DFT results

compound, case, theory, remark, thermochemical threshold energy at 0 K [eV]
gas-phase dissociative electron attachment e⁻ + GaMe(NCO) → Ga(NCO) + CH3⁻, -, B2GP-PLYP-D3(BJ)//ωB97X-D3(BJ), not checked against measurements, 0.94
the gas-phase dissociative electron attachment e⁻ + ReO(OH) → Re(OH) + O⁻, -, B2GP-PLYP-D3(BJ)//ωB97X-D3(BJ), not checked against measurements, 5.50
gas-phase ion-pair formation e⁻ + GeMe3(dmae) → GeMe2(dmae)⁺ + CH3⁻ + e⁻, dmae: 2-dimethylaminoethoxo, PBE0-D3(BJ)//ωB97X-D3(BJ), not checked against measurements, 7.77
dissociative electron capture by WF to give W + F⁻ in the gas phase, -, B2GP-PLYP-D3(BJ)//ωB97X-D3(BJ), not checked against measurements; a ground state's spin is unsure, 2.12
the gas-phase ion-pair formation e⁻ + GeH(OH)3 → GeH(OH)2⁺ + OH⁻ + e⁻, -, PBE0-D3(BJ)//ωB97X-D3(BJ), not checked against measurements, 10.25
the gas-phase dissociative electron attachment e⁻ + GaOI → GaO⁻ + I, -, ωB97M-V//ωB97X-D3(BJ), not checked against measurements, -0.14
polar dissociation of an isolated TiClBr2 molecule to TiClBr⁺ and Br⁻ by electron impact, -, ωB97M-V//ωB97X-D3(BJ), not checked against measurements, 8.48
gas-phase ion-pair formation e⁻ + AlCl2(OtBu) → AlCl(OtBu)⁺ (rearranged) + Cl⁻ + e⁻, -, PBE0-D3(BJ)//ωB97X-D3(BJ), not checked against measurements, 8.37
gas-phase dissociative electron attachment e⁻ + GeH2(iBu) → GeH2⁻ + iBu, -, ωB97M-V//ωB97X-D3(BJ), not checked against measurements, 0.99
polar dissociation of an isolated MoF5 molecule to MoF4⁺ and F⁻ by electron impact, -, r2SCAN-D4//ωB97X-D3(BJ), not checked against measurements, 10.26
gas-phase dissociative electron attachment e⁻ + CF2=CFCH=CH2 → C2F3 + C2H3⁻, "parent molecule: 1,1,2-trifluoro-1,3-butadiene", PBE0-D3(BJ)//ωB97X-D3(BJ), not checked against measurements, 4.74
the gas-phase ion-pair formation e⁻ + Sn(OH)(Me-amd) → Sn(Me-amd)⁺ + OH⁻ + e⁻, "Me-amd: N,N'-dimethylacetamidinato", ωB97M-V//ωB97X-D3(BJ), not checked against measurements, 7.85